{"formula": "RbAlTiO4", "sg": "P21", "xc": "DFT-r2SCAN", "ΔHf [eV per atom]": -3.05}
{"formula": "VLuC2", "sg": "P63/mmc", "xc": "a learned potential, quasi-harmonic to first order, on a structure that the potential relaxed and DFT didn't", "axial thermal expansivity (1/c)(dc/dT) at 300 K from an ML potential [×10⁻⁶ K⁻¹]": 5.7}
{"formula": "Li2IBr", "sg": "P4/nmm", "xc": "r²SCAN+D4", "net magnetization [μB/atom]": 0.00}
{"formula": "NaAlVO4F", "sg": "C2/c", "xc": "DFT-r2SCAN", "ΔHf [eV per atom]": -2.94}
{"formula": "NbAgO3", "sg": "Ima2", "xc": "DFT-HSE06", "theoretical energy gap [eV]": 3.33, "measured": "NbAgO3 (phase not stated): band gap = 2.7 eV"}
{"formula": "Ba5H2O2I4", "sg": "Ama2", "xc": "r²SCAN+rVV10", "ρ_calc [g cm⁻³]": 5.05, "decomposition energy ΔEd (compound minus competing phases) [meV/atom]": 28, "cohesive energy Ec [eV per atom]": 4.18}
{"formula": "Rb2Ge2Se5", "sg": "C2/c", "xc": "r²SCAN+rVV10", "ρ_calc [g cm⁻³]": 4.09, "decomposition energy ΔEd (compound minus competing phases) [meV/atom]": -24, "cohesive energy Ec [eV per atom]": 3.40, "measured": "Rb2Ge2Se5 (phase not stated): density = 4.04 g/cm³ (calculated from X-ray cell)"}
{"formula": "YCs3F6", "sg": "I4/mmm", "xc": "r²SCAN+rVV10", "ρ_calc [g cm⁻³]": 4.10, "decomposition energy ΔEd (compound minus competing phases) [meV/atom]": 95, "cohesive energy Ec [eV per atom]": 4.73}